Simulation summary

Q: What does PBEsol give for a neutral Sn vacancy (site 1 of 3) in La2AgAu3Sn4 (P-4m2) (30-atom cell)?
A: The density of states within about 0.4 eV of the Fermi level is 0.391 states/eV per atom.